Task: estimate the r2SCAN+rVV10 result for rock-salt SrO with 1 Be for Sr in 16 formula units (stress-free, space group R3m) (remark: not checked against measurements).
Answer: effective co-ordination number of beryllium 3, largest beryllium shift from the ideal position 1.20 Å and largest oxygen shift from the ideal position 0.47 Å